Simulation summary

At the vdW-DF2 level, Mg2GaSbN4 (Pmc21) (remark: doubtful: it includes the strain energy of another functional's geometry) shows a configurational energy (Pmn21 ordering taken as zero) of 48.15 meV per atom.

According to r²SCAN, Co2NiGeSi2 (P4/mmm, no. 123) has a V/N of 11 Å³ per atom.

At the PBEsol+D3(BJ) level, Ag3AuS6 (P1) shows a computed bandgap energy of 0.0 eV.

At the GW (G0W0 from r2SCAN) level, Mo2VReTe8 (Imm2) (+2% biaxial strain in the (010) plane) shows a computed E_g^dir of 0.973 eV.

At the LDA level, Ba4Zr3Se10 (I4/mmm, no. 139) (remark: doubtful: it includes the strain energy of another functional's geometry) shows a formation energy of -1.7 eV atom⁻¹.

According to HSE, CdSc4Ir2 (R-3m, no. 166) has a density of states within about 0.2 eV of the Fermi energy of 0.478 states/eV per atom, an arithmetic mean of the Voigt and Reuss shear moduli of 34.06 GPa, a Young's modulus E in the Hill approximation of 93.03 GPa, a C11 of 154.0 GPa, a C12 of 95.11 GPa and a C13 of 93.45 GPa.

At the r²SCAN level, W2IrAg (Pmm2) (at 4 GPa) shows a unit cell dimension a of 2.758 Å, a unit-cell edge length b of 4.490 Å, a cell parameter along the c axis of 4.921 Å, a mass per unit volume of 18.19 g/cm3, a mean nearest-neighbour distance of 2.750 Å and an average Ir-site bond length (12 nearest neighbors) of 2.782 Å.

According to GGA-PBEsol, double perovskite Ba2CdWO6 has a unit cell dimension a of 8.334 Å, a mass per unit volume of 7.653 g/cm3, a mean nearest-neighbour distance of 2.160 Å, a shortest center-to-vertex distance in the W coordination polyhedron of 1.922 Å and a longest W–neighbour distance in the first coordination sphere of 1.922 Å.

According to GGA-PBEsol, ZrMnNi6 (P4/mmm, no. 123) has a C13 of 155.0 GPa, a C33 of 280.0 GPa, a C44 of 119.8 GPa, a largest on-site spin moment of 3.256 μ_B, a ν_H of 0.302 and an isotropic aggregate V_P of 5.984 km s⁻¹.

According to PET-OMAD-S (machine-learned potential), Co2Al3 (P63/mmc, no. 194) (at 6 gigapascals) has a V/N of 14 Å³ per atom.

According to PBEsol+DMFT, Cu2MoCl6 (R-3, no. 148) (ε_biax = +0.75% in the (0001) plane) has a computed bandgap energy of 0.0 eV.

At the GGA-PBEsol level, R-phase NiTi (P-3, no. 147) (-1% strain applied along the [0001] axis) shows a density of states within about 0.4 eV of the Fermi energy of 1.198 states/eV per atom, an energy relative to the unstrained structure of 0.361 meV per atom and an axial stress under uniaxial loading (tensile positive) of -1.000 GPa.

According to r²SCAN, MnFe4PdNi2 (Pmmm, no. 47) has a net magnetic moment μ of 2.1 Bohr magnetons per atom.

At the GGA-PBEsol level, CoPt2Zn (P4mm, no. 99) shows a net magnetic moment μ of 0.5 Bohr magnetons per atom.

According to r²SCAN, LaMg5 (F-43m, no. 216) has a density of states within about 0.2 eV of the Fermi energy of 0.516 states/eV per atom.

According to HSE, Mg3Hg4Se2Te5 (R3m, no. 160) (at 6 gigapascals) has a computed E_g^dir of 0.793 eV.

According to PET-OMAD-S (machine-learned potential), Sc4Sb3Se (Cmmm) (+1% biaxial strain in the (001) plane) has an energy relative to the unstrained structure of 1.884 meV per atom and a half-trace of the in-plane stress tensor (compression negative) of 1.271 GPa.

According to BEEF-vdW, CoVAl (I4mm, no. 107) (fixed CoFeAl cell) has a computed bandgap energy of 0.0 eV.

At the GGA-PBEsol level, a sheet of As5P (biaxial in-plane strain ε = +1.5%) shows a mean nearest-neighbour distance of 2.419 Å, a thickness t measured between outermost atomic centres of 2.570 Å, a shortest center-to-vertex distance in the As coordination polyhedron of 2.338 Å and a longest As–neighbour distance in the first coordination sphere of 2.511 Å.

According to r2SCAN+rVV10, NbVSSe3 (P3m1, no. 156) (remark: doubtful) has a formation energy of -1.0 eV atom⁻¹.

At the MACE-MPA-0 (machine-learned potential) level, CaCdZn2O4 (P3m1) shows a C44 of 13.15 GPa, a ν_H of 0.403, an isotropic aggregate V_P of 5.076 km s⁻¹, a polycrystalline transverse sound velocity of 2.044 km s⁻¹ and a θ_D from the mean sound velocity of 279.9 K.

According to DSH, TiSn2O6 (P-31m, no. 162) has a computed bandgap energy of 4.9 eV.

At the rev-vdW-DF2 level, TiMo2S6 (Cm, no. 8) (ε_biax = -1% in the (100) plane) shows a V/N of 18 Å³ per atom.

At the GGA-PBEsol level, ZrRhGa (P63/mmc) shows a bulk modulus B_0 of 164 GPa.